| Crystal | Symmetry | System | Theory | Remark | Result |
|---|---|---|---|---|---|
| La3Au3Bi4 | I-43d | - | GGA-PBEsol | - | calculated lowest direct bandgap 0.464 eV |
| Y3Ru2In | P4/mmm | - | r2SCAN meta-GGA | - | E_f -0.47 eV atom⁻¹ |
| SrCuF4 | I4/mcm | - | r2SCAN meta-GGA | - | magnetic moment 0.17 μ_B/atom |
| ScF3 (scandium(III) fluoride) | Pm-3m | under uniaxial strain of -3% in the [110] direction | WC | - | calculated energy band gap 6.22 eV |
| HfTiSe2Te2 | P-3m1 | - | PBEsol+SOC | - | calculated energy band gap 0.00 eV |
| Sn4GeS4Se | R3m | - | PET-OMat-S (machine-learned potential) | without LO-TO splitting | highest-frequency Γ mode without LO–TO splitting 246 cm⁻¹ |
| HfMoS2Te2 | P-6m2 | - | DFT-LDA | - | atomic volume 21.7 Å³/atom |
| Co3Ni | R-3m | - | r²SCAN+SOC | - | magnetic moment 1.51 μ_B/atom |
| LuCoPb | P63/mmc | - | PET-OMat-S (machine-learned potential) | - | lowest zone-centre optic mode frequency (negative when imaginary) -48.24 cm⁻¹ |
| Mg2HgO3 | C2/m | - | r2SCAN meta-GGA | - | a-axis lattice constant 16.38 Å; b-axis length 3.106 Å; lattice constant c 5.635 Å; density ρ 7.309 g cm⁻³; average nearest-neighbour interatomic distance 2.152 Å; β (conventional cell) 109.6 deg |
| ZnCuHf2O6 | R3 | - | MACE-MPA-0 (machine-learned potential) | - | E_f -2.53 eV atom⁻¹ |
| ordered Sb3Te0.5Se1.5 | Pm | biaxially strained by +1.2% in the (100) plane | SOGGA | - | electronic DOS in a window of about ±0.2 eV centered on the Fermi energy 0.423 states/eV per atom; strain energy 1.301 meV per atom; average in-plane stress (tensile positive) 0.888 GPa |